formula & case & theory & remark & change in adsorption energy relative to the clean surface (positive = weaker binding) [eV] \\
\hline
Cu(Me-amd) adsorbed on Al-terminated θ-CuAl2(001) precovered with 2.7 CH3CH(CH2)CH3 per nm² & 1.46 nm² cell, Me-amd: N,N'-dimethylacetamidinate & optB88-vdW//rev-vdW-DF2 & the same calculation in rev-vdW-DF2 missed its lab check on clean surfaces; the surface itself rearranges; an adsorbed state may be short-lived; the search may have missed a lower arrangement of the layer & -0.12 \\
Ru(dmbd)(CO)3 adsorbed on Ru(10-15) precovered with 5.9 NH per nm² & 1.69 nm² cell, dmbd: 2,3-dimethylbutadiene & optB88-vdW//rev-vdW-DF2 & the same calculation in rev-vdW-DF2 missed its lab check on clean surfaces; the layer rearranges into a higher form than its reference, and a lower one may exist; an adsorbed state may be short-lived; it may split as it lands; the search may have missed a lower arrangement of the layer & 1.62 \\